DFT results

Y10Sb3Se7 (space group C2/m, no. 12) by r²SCAN+rVV10 => volume 25.4 Å³ per atom
C11H12ClO4P (space group P-1, no. 2) by r²SCAN+rVV10 => energy above hull 237 meV/atom, cohesive energy 4.80 eV/atom, density 1.61 g/cm³